formula  symmetry  case  method  remark  result
InGaZnO4  P2/m  Ag atom occupying a Ga lattice site, Ga and Zn ordered in rows, charge -2, atom: Ga with 5 O at 1.87 to 1.99 Å, 3.2 Å from the defect  r²SCAN ΔSCF  such values missed their lab check, which had only other elements  core-level Ga 2p binding-energy shift (relative to the perfect crystal) -1.08 eV; initial-state part of the Ga 2p shift (relative to the perfect crystal) -1.06 eV; final-state (screening) part of the Ga 2p shift (relative to the perfect crystal) -0.02 eV
α-cristobalite SiO2(101) with 4.9 Si-H per nm²  -  etch step (*O)3SiH + HF(g) + H2O(g) → (*O)3SiF + H2(g) + H2O(g) (HF replacing H, with H2O as the proton's relay), 1.63 nm² cell  transition-state theory on HSE06-D3(BJ)//r²SCAN+rVV10  r2SCAN+rVV10 missed its lab check on barriers  log10 of the rate constant of crossing the barrier in s⁻¹ (from the adsorbed state, 25 °C) -10.1; log10 of the rate constant of crossing the barrier in s⁻¹ (from the adsorbed state, 250 °C) -1.1; log10 of the rate constant of crossing the barrier in s⁻¹ (from the adsorbed state, 600 °C) 3.6